crystal; symmetry; system; theory; remark; result; measured
ordered Ge0.5Si0.5O2; P-6m2; -; DFT-LDA; -; calculated band gap 4.3 eV; -
ordered Mg0.6Zn0.4O; C2/m; +0.8% biaxial strain in the (001) plane; PBE+D4; doubtful; hole mass (harmonic mean over directions) 0.977 m_e; -
β-germanium nitride; -; -1.6% uniaxial strain along [0001]; DFT (PBE); -; "lattice constant a 8.155 Å; lattice constant c 3.064 Å; density 5.154 g/cm³; mean distance to the nearest neighbour 1.845 Å; shortest distance from N to its first shell of neighbours 1.844 Å; longest distance from N to its first shell of neighbours 1.864 Å"; "unstrained Ge3N4 (hexagonal): density 5.25 g/cm³ (powder, 298 K); unstrained Ge3N4 (β, P63/m): a = 8.032, c = 3.078 Å"
Ta2TiVO8; Imm2; -; PW91; doubtful: it includes the strain energy of another functional's geometry; energy of formation -2.8 eV per atom; -
TaCoAl10; R-3; -; DFT (PBEsol); -; density of states within about 0.4 eV of the Fermi level 0.355 states/eV per atom; -
Ga3PBiSb; P3m1; -; DFT (PBE); -; lowest optical phonon at the zone centre (negative if imaginary) 35.52 cm⁻¹; -
anatase HfO2; I41/amd; -; DFT (PBEsol); without LO-TO splitting; top optical phonon 652 cm⁻¹; HfO2 (monoclinic, P21/c): highest zone-centre phonon 774 cm⁻¹ (highest Raman-active mode, Raman spectroscopy)
MgZnGe2O6; R3; -; DFT (PBEsol); -; calculated band gap 2.9 eV; -